Compound, Symmetry, Case, Functional, Remark, Result
dissociation of gaseous Mo(C2H4)(CO)4 into Mo(C2H4)(CO)3 and CO, -, -, ωB97M-V//ωB97X-D3(BJ), not checked against measurements, bond dissociation energy at 0 K 1.51 eV
polar dissociation of an isolated TaH3 molecule to TaH2⁺ and H⁻ by electron impact, -, -, ωB97M-V//ωB97X-D3(BJ), not checked against measurements, thermodynamic threshold (T = 0 K) 9.79 eV
amorphous Al2O3 with 7.2 OH per nm², -, "tetraisopropoxohafnium adsorbed, 2.22 nm² cell", optB88-vdW//r²SCAN+rVV10, not checked against measurements; includes a surface proton's move; one patch of a glass that a learned potential made; the slab has a lower form, "molecular adsorption energy, E(surface + molecule) − E(surface) − E(molecule) -2.82 eV"
wurtzite GaN, P63mc, interstitial Ta, hybrid DFT (HSE06), "a lower state may be missing; spin-orbit coupling matters here, and is left out; less sure for a partly filled d or f shell; an unsure finite-size correction; the host's gap may be too narrow; the guest may have taken a host atom's site; this method missed its lab check", (+5/+3) defect level above the top of the valence band 0.80 eV; (+5/+3) defect level below the bottom of the conduction band 2.41 eV
gas-phase abstraction Al(CH3CH(CH3)O)(CH3)2 + CH3 → Al(CH3CH(CH2)O)(CH3)2 + CH4, -, -, ωB97X-D3(BJ), -, activation entropy ΔS‡ at 298 K and 1 bar for the doublet pathway from isolated reactants -153.6 J/(mol K); change in zero-point energy on going from the free reactants to the doublet transition state -2.5 kJ mol⁻¹
the gas-phase reaction PH2(CF3) → PH + CHF3, -, -, transition-state theory on r²SCAN-D4//ωB97M-V, not checked against measurements; the program warned about an electronic state; the products need a change of spin, log10 of the HPL rate constant k∞ in s⁻¹ at 200 °C -18.9; log10 of the HPL rate constant k∞ in s⁻¹ at 300 °C -13.2; log10 of the HPL rate constant k∞ in s⁻¹ at 400 °C -9.2
amorphous In-Ga-Zn oxide (In:Ga:Zn = 3:1:2), -, "O atom (bonded to 2 In and 1 Ga; 3.72 Å from the defect) at interstitial H (charge -1; as H on metal; nearest metals Zn at 1.7 Å, In at 2.0 Å, Ga at 2.9 Å, Zn at 2.9 Å and Zn at 3.2 Å)", HSE06 on r²SCAN geometries, such values missed their lab check; a learned potential made the glass; usually not the lowest form at this charge, C_Q(¹⁷O) 5.20 MHz
gas-phase dissociation RhCp(C2H4)(CO) → Rh(C2H4)(CO) + Cp, -, -, PBE0-D3(BJ)//ωB97X-D3(BJ), not checked against measurements, bond dissociation energy at 0 K 3.51 eV
SiHF2/Mo3Si(110) (Si-terminated), -, -, r²SCAN+rVV10//rev-vdW-DF2, the same calculation in rev-vdW-DF2 missed its lab check, "formation energy E_f with respect to gaseous HF, SiH4 and H2 -3.66 eV"
Si3N4/Si(001), -, "interstitial H (charge -1; 1.1 Å into the amorphous Si3N4 from the interface; nearest its centre are H at 0.0 Å, Si at 1.5 Å and H at 2.1 Å) in a stack", PBEsol on HSE06 geometries, atoms' shifts narrowly missed their lab check; one small model of the interface, defect-induced initial-state Si 2p core-level shift for one atom 3.5 Å from the defect center -0.59 eV; defect-induced initial-state N 1s core-level shift for one atom 3.5 Å from the defect center -0.34 eV
zinc-blende AlAs, F-43m, interstitial Cl, r²SCAN with HSE06 band edges, a lower state may be missing, (+1/-1) defect level above the top of the valence band 1.11 eV; (+1/-1) defect level below the bottom of the conduction band 0.98 eV
the reaction CH2OH* → CH2* + OH* on Si-terminated tetragonal WSi2(112), -, -, r²SCAN+rVV10//rev-vdW-DF2, the same calculation in rev-vdW-DF2 missed its lab check, transition-state energy relative to the adsorbed reactant 0.90 eV
gas-phase reaction SiF(NMe2)3 → SiF(NMe2)2 + NMe2, -, -, ωB97M-V//PBE0-D3(BJ), not checked against measurements, bond dissociation enthalpy (BDE) at 298 K 430.6 kJ mol⁻¹; ΔG_rxn at 298 K and 1 bar 371 kJ mol⁻¹; ΔG_rxn at 500 K and 1 bar 329 kJ mol⁻¹; ΔG_rxn at 700 K and 1 bar 288 kJ mol⁻¹
dihafnium silicide, #140, substitutional N (N_Si) in the off-centre configuration, PBEsol + defect scattering theory, not checked against measurements, isotropic average of the dilute-limit defect resistivity per at.% 12.1 μΩ cm per at.%
trimethyl gallium adsorbed on the bare (10-10) facet of AlN, -, "coverage 1.08 per nm², reacted: split into GaCH3 (on Al and N) and 2 × CH3 (on Al), 2 Ga-C bonds opened", rev-vdW-DF2//r²SCAN+rVV10, not checked against measurements; other products may be lower, reactive adsorption energy relative to the gas-phase molecule (negative = exothermic) -2.36 eV
tantalum arsenide, #109, -, RPBE on rescaled r²SCAN geometries, -, DOS_bulk(EF) 0.0361 states/(eV atom)
"adsorbed Al monomer on clean TaN(100) (cubic, distorted)", -, -, transition-state theory on rev-vdW-DF2, "the same calculation in r2SCAN+rVV10 missed its lab check on barriers; a soft, vacancy-free slab, unlike the real crystal", per-path rate constant for hopping in the lowest-barrier direction at 25 °C 59 s⁻¹; per-path rate constant for hopping in the lowest-barrier direction at 100 °C 8700 s⁻¹; per-path rate constant for hopping in the lowest-barrier direction at 250 °C 2.6e+06 s⁻¹; per-path rate constant for hopping in the lowest-barrier direction at 400 °C 6.1e+07 s⁻¹
Sr in place of Hf paired with a vacancy of O at the 180° domain wall on (100) in polar orthorhombic (Pca21) HfO2, -, "with the tetragonal pattern reversed and the polar layers in register, charge 0, defect at (0, 0, 0) and (0.25, -0.25, 0.25) of the non-polar parent's cell, 3-fold O site, one defect per 51 Å² of wall", LDA on r²SCAN+rVV10 geometries, not checked against measurements, abs(ΔE) between the two domains 0.010 eV
CH4 on unpassivated C54-TiSi2(001), -, "coverage 0.64 × 10¹⁴ cm⁻², molecular state", r²SCAN+rVV10, "the thin slab distorts; the surface is metastable, as it has a lower form", "E_def(surface) 0.03 eV; energy cost of distorting the adsorbate from its free geometry to its adsorbed geometry 0.02 eV; adsorbate-slab interaction energy, excluding deformation energies -0.37 eV; nonlocal correlation contribution to the adsorption energy (dispersion) -0.13 eV; ZPE change on adsorption 0.03 eV; highest harmonic vibrational frequency of the adsorbate 3162 cm⁻¹"
"Co native oxide surface model: wurtzite CoO(0001), 5.7 OH/nm², all bridging", -, "reaction pyridine → C5H4N* + H* (by C-H scission), slab cell with a surface area of 1.40 nm²", optB88-vdW//r²SCAN+rVV10, r2SCAN+rVV10 missed its lab check on barriers; a lower path may exist; other bonds change too; this method nearly closes the oxide's gap, energy of the transition state with respect to the separated reactants -0.23 eV
gas-phase electron-impact dissociative ionization MnO3 + e⁻ → O⁺ + MnO2 + 2e⁻, -, -, CCSD(T)//ωB97X-D3(BJ), not checked against measurements; some of this molecule's thresholds have a large triples correction; spin-contaminated, thermodynamic threshold (T = 0 K) 17.62 eV
reaction HF* → F* + H* on Mo/Si-terminated tetragonal MoSi2(110), -, -, harmonic transition-state theory on RPBE//rev-vdW-DF2, -, "200 °C forward rate constant, log10(k/s⁻¹) 8.7; 300 °C forward rate constant, log10(k/s⁻¹) 9.3; 400 °C forward rate constant, log10(k/s⁻¹) 9.7; 300 °C reverse rate constant per site at unit coverages, log10(k/s⁻¹) 1.8; log10 γ at 300 °C, γ = reaction probability per gas-surface collision -4.7"
"InGaZnO4 (amorphous, quench rate = 3 K/ps)", -, "Ga atom (bonded to 4 O at 1.80 to 1.90 Å) (the lower in coupling of 2 such), defect-free, melt-quenched sample 1", r²SCAN with semicore states, such values missed their lab check; a learned potential made the glass, ⁷¹Ga C_Q 14.8 MHz
beta-Ga2O3, C2/m, "Al on Ga's site, tetrahedral Ga site, neutral, 1e20 defects/cm³, averaged over directions", HSE06 (partly with r²SCAN force constants) + T-matrix and Boltzmann transport, the same calculation in r2SCAN missed its lab check, "κL (300 K, defect mass perturbation only) 15.8 W/m·K; LTC at 300 K with the defect modelled solely by changes in interatomic force constants 16.1 W/m·K"